r2SCAN+rVV10 predicts that a 5-atom Fe cluster on bare Si(100), with buckled dimers (p(2×2)) (lowest form found, unreacted with the surface) (remark: this method missed its lab check; an atom lies within the surface; rests on an intact structure that is metastable against reacting with the surface; the flat form isn't level) has a ΔE per atom relative to bulk metal of 0.78 eV and an average binding energy per atom of the supported cluster, free-atom reference (positive = bound) of 4.10 eV.